Calculated properties

compound	space group	method	result
Ca2CrF6	P21/c	r2SCAN+U	bandgap pressure coefficient αP -36.2 meV/GPa; calculated band gap volume deformation potential 1.34 eV; calculated direct band gap deformation potential ∂Eg,dir/∂ln V 1.22 eV; volume scaling exponent of the magnetic moment 0.02; bulk modulus 37.1 GPa
RbMgScTe₃ (rubidium magnesium scandium telluride)	No. 11	r2SCAN+rVV10	bandgap pressure coefficient αP -60.5 meV/GPa; calculated band gap volume deformation potential 1.21 eV; calculated direct band gap deformation potential ∂Eg,dir/∂ln V 1.21 eV; bulk modulus 19.9 GPa
RbMoO₃(IO₃)	No. 33	DFT-r2SCAN	bandgap pressure coefficient αP -82.3 meV/GPa; calculated band gap volume deformation potential 2.81 eV; calculated direct band gap deformation potential ∂Eg,dir/∂ln V 2.72 eV; bulk modulus 34.2 GPa
C₁₀H₈BrNO₂	No. 2	r2SCAN+rVV10	bandgap pressure coefficient αP -152 meV/GPa; calculated band gap volume deformation potential 2.05 eV; calculated direct band gap deformation potential ∂Eg,dir/∂ln V 2.03 eV; bulk modulus 13.5 GPa
Cs2AsH	Cmcm	r2SCAN+rVV10	bandgap pressure coefficient αP 84.7 meV/GPa; calculated band gap volume deformation potential -0.95 eV; calculated direct band gap deformation potential ∂Eg,dir/∂ln V -1.27 eV; bulk modulus 11.2 GPa
C₁₄H₁₄CdN₂O₅	No. 2	r2SCAN+rVV10	bandgap pressure coefficient αP -72.9 meV/GPa; calculated band gap volume deformation potential 1.02 eV; calculated direct band gap deformation potential ∂Eg,dir/∂ln V 1.02 eV; bulk modulus 14.0 GPa
CaNi2O4	P2/c	r2SCAN+U	bandgap pressure coefficient αP 1.9 meV/GPa; calculated band gap volume deformation potential -0.27 eV; calculated direct band gap deformation potential ∂Eg,dir/∂ln V -0.41 eV; volume scaling exponent of the magnetic moment 0.66; bulk modulus 137 GPa
AuSbO₄	No. 15	DFT-r2SCAN	bandgap pressure coefficient αP 40.7 meV/GPa; calculated band gap volume deformation potential -1.47 eV; calculated direct band gap deformation potential ∂Eg,dir/∂ln V -1.71 eV; bulk modulus 36.2 GPa
KAl(SeO₄)₂	No. 147	DFT-r2SCAN	bandgap pressure coefficient αP 8.2 meV/GPa; calculated band gap volume deformation potential -0.19 eV; calculated direct band gap deformation potential ∂Eg,dir/∂ln V -1.37 eV; bulk modulus 22.6 GPa
Cu2HfTe2Se	C2/m	DFT-r2SCAN	bandgap pressure coefficient αP -77.2 meV/GPa; calculated band gap volume deformation potential 3.22 eV; calculated direct band gap deformation potential ∂Eg,dir/∂ln V 2.14 eV; bulk modulus 41.7 GPa
KAu(IO₃)₄	No. 1	DFT-r2SCAN	bandgap pressure coefficient αP 5.5 meV/GPa; calculated band gap volume deformation potential -0.10 eV; calculated direct band gap deformation potential ∂Eg,dir/∂ln V -0.06 eV; bulk modulus 18.9 GPa
C₆H₁₀Cl₂N₂O	No. 2	r2SCAN+rVV10	bandgap pressure coefficient αP -77.9 meV/GPa; calculated band gap volume deformation potential 1.30 eV; calculated direct band gap deformation potential ∂Eg,dir/∂ln V 1.20 eV; bulk modulus 16.7 GPa
Nb₃Cl₇ (niobium chloride)	No. 64	DFT-r2SCAN	bandgap pressure coefficient αP -18.4 meV/GPa; calculated band gap volume deformation potential 0.34 eV; calculated direct band gap deformation potential ∂Eg,dir/∂ln V 0.38 eV; bulk modulus 18.3 GPa
Na₅GeAs₃	No. 14	DFT-r2SCAN	bandgap pressure coefficient αP -10.7 meV/GPa; calculated band gap volume deformation potential 0.31 eV; bulk modulus 29.0 GPa
FrCoCl₃ (francium cobalt chloride)	No. 194	r2SCAN+U+rVV10	bandgap pressure coefficient αP -70.0 meV/GPa; calculated band gap volume deformation potential 1.50 eV; calculated direct band gap deformation potential ∂Eg,dir/∂ln V 1.14 eV; volume scaling exponent of the magnetic moment 0.04; bulk modulus 21.4 GPa
Y₃AsO₇	No. 63	DFT-r2SCAN	bandgap pressure coefficient αP 36.2 meV/GPa; calculated band gap volume deformation potential -6.47 eV; calculated direct band gap deformation potential ∂Eg,dir/∂ln V -6.84 eV; bulk modulus 179 GPa
Sc₂GeS₄	No. 62	DFT-r2SCAN	bandgap pressure coefficient αP -38.6 meV/GPa; calculated band gap volume deformation potential 1.68 eV; calculated direct band gap deformation potential ∂Eg,dir/∂ln V 1.25 eV; bulk modulus 43.4 GPa
MoSeS	No. 187	r2SCAN+rVV10	bandgap pressure coefficient αP -26.9 meV/GPa; calculated band gap volume deformation potential 1.07 eV; calculated direct band gap deformation potential ∂Eg,dir/∂ln V -1.55 eV; bulk modulus 39.8 GPa
Ba3CoRu2O9	Cmcm	r2SCAN+U	bandgap pressure coefficient αP -17.1 meV/GPa; calculated band gap volume deformation potential 2.03 eV; calculated direct band gap deformation potential ∂Eg,dir/∂ln V 1.94 eV; volume scaling exponent of the magnetic moment 0.23; bulk modulus 119 GPa
RbSF₅	No. 62	DFT-r2SCAN	bandgap pressure coefficient αP -74.9 meV/GPa; calculated band gap volume deformation potential 1.13 eV; calculated direct band gap deformation potential ∂Eg,dir/∂ln V 1.13 eV; bulk modulus 15.1 GPa
CH₈N₄O₄S	No. 2	r2SCAN+rVV10	bandgap pressure coefficient αP 24.9 meV/GPa; calculated band gap volume deformation potential -0.41 eV; bulk modulus 16.4 GPa
MgZr₂F₁₀ (magnesium zirconium fluoride)	No. 15	DFT-r2SCAN	bandgap pressure coefficient αP 15.2 meV/GPa; calculated band gap volume deformation potential -0.87 eV; calculated direct band gap deformation potential ∂Eg,dir/∂ln V -0.83 eV; bulk modulus 57.6 GPa
sillenite Bi₂₅FeO₄₀	No. 195	r2SCAN+U	bandgap pressure coefficient αP -4.6 meV/GPa; calculated band gap volume deformation potential 0.28 eV; volume scaling exponent of the magnetic moment 0.01; bulk modulus 59.8 GPa
MnTi₃Sn₂(PO₄)₆	No. 146	r2SCAN+U	bandgap pressure coefficient αP 24.7 meV/GPa; calculated band gap volume deformation potential -1.20 eV; calculated direct band gap deformation potential ∂Eg,dir/∂ln V -1.15 eV; volume scaling exponent of the magnetic moment 0.00; bulk modulus 48.6 GPa
IO₂F	No. 19	r2SCAN+rVV10	bandgap pressure coefficient αP -40.5 meV/GPa; calculated band gap volume deformation potential 1.12 eV; calculated direct band gap deformation potential ∂Eg,dir/∂ln V 1.09 eV; bulk modulus 27.7 GPa
BaLaMgSbO₆	No. 216	DFT-r2SCAN	bandgap pressure coefficient αP 37.8 meV/GPa; calculated band gap volume deformation potential -5.66 eV; calculated direct band gap deformation potential ∂Eg,dir/∂ln V -6.49 eV; bulk modulus 150 GPa
Sr₂Ca₃Sb₄ (strontium calcium antimonide)	No. 14	r2SCAN+rVV10	bandgap pressure coefficient αP -43.2 meV/GPa; calculated band gap volume deformation potential 1.73 eV; calculated direct band gap deformation potential ∂Eg,dir/∂ln V 1.72 eV; bulk modulus 39.9 GPa
ZnMnIn₄S₈ (zinc manganese indium sulfide)	No. 8	r2SCAN+rVV10	bandgap pressure coefficient αP 36.2 meV/GPa; calculated band gap volume deformation potential -1.57 eV; calculated direct band gap deformation potential ∂Eg,dir/∂ln V -1.57 eV; volume scaling exponent of the magnetic moment 0.07; bulk modulus 43.4 GPa
MoF₃ (molybdenum fluoride)	No. 167	r2SCAN+U	bandgap pressure coefficient αP -7.2 meV/GPa; calculated band gap volume deformation potential 0.16 eV; calculated direct band gap deformation potential ∂Eg,dir/∂ln V -0.66 eV; volume scaling exponent of the magnetic moment -0.01; bulk modulus 22.4 GPa
C10H10F2O4S2	P-1	r2SCAN+rVV10	bandgap pressure coefficient αP -129 meV/GPa; calculated band gap volume deformation potential 1.69 eV; calculated direct band gap deformation potential ∂Eg,dir/∂ln V 1.72 eV; bulk modulus 13.1 GPa
KSn₂(PO₄)₃	No. 167	DFT-r2SCAN	bandgap pressure coefficient αP 103 meV/GPa; calculated band gap volume deformation potential -13.9 eV; calculated direct band gap deformation potential ∂Eg,dir/∂ln V -13.9 eV; bulk modulus 136 GPa
BaZnSe₂ (barium zinc selenide)	No. 62	r2SCAN+rVV10	bandgap pressure coefficient αP -71.7 meV/GPa; calculated band gap volume deformation potential 2.96 eV; calculated direct band gap deformation potential ∂Eg,dir/∂ln V 2.96 eV; bulk modulus 41.3 GPa